r2SCAN+rVV10 predicts that K3GdAt6 (C2) has a ΔH_f of -1.39 eV atom⁻¹. r2SCAN predicts that Bi2 In1 Li4 Tl1 (P4/mmm) has a ΔH_f of -0.41 eV atom⁻¹. r2SCAN predicts that Ca2Zn2Al3 (C2/m) has a ΔH_f of -0.27 eV atom⁻¹. r2SCAN gives Ca4 S5 Sr1 (C2/m) a ΔH_f of -2.45 eV atom⁻¹. r2SCAN+U gives Ca1 Mn1 O4 Sn1 (Imma) a ΔH_f of -2.36 eV atom⁻¹. r2SCAN+rVV10 predicts that Ag1 Br6 Sb1 Tl1 (P3̄1c) has a ΔH_f of -0.58 eV atom⁻¹. When Cu1 Ga2 O4 (Fd-3m) is measured, the formation enthalpy is -1228 kJ/mol, or -1.8182 eV/atom (298 K). r2SCAN+U predicts that Cu1 Ga2 O4 (I4₁/amd) has a ΔH_f of -1.74 eV atom⁻¹. r2SCAN predicts that Mn1 P2 Zr6 (P6̄2m) has a ΔH_f of -0.76 eV atom⁻¹. r2SCAN+rVV10 gives Br2 Cl6 Ir1 (C2/c) a ΔH_f of -0.37 eV atom⁻¹. r2SCAN+rVV10 predicts that C₅H₆N₂O₄ (P1̄) has a ΔH_f of -0.53 eV atom⁻¹. r2SCAN+rVV10 gives Cl8 Sr1 Th1 Tl2 (Pmmm) a ΔH_f of -2.18 eV atom⁻¹. r2SCAN predicts that Ga1 Ho1 O3 (Pnma) has a ΔH_f of -3.04 eV atom⁻¹. r2SCAN gives CaMg2Sn3 (Cmmm) a ΔH_f of -0.30 eV atom⁻¹. r2SCAN+rVV10 gives C₁₁H₁₃Cl₂N₃O₈ (P2₁) a ΔH_f of -0.14 eV atom⁻¹. r2SCAN+U gives F8 Fe2 Hf1 (I4̄2m) a ΔH_f of -3.23 eV atom⁻¹. r2SCAN gives O9 Pu1 Rb3 U2 (P3̄m1) a ΔH_f of -3.06 eV atom⁻¹.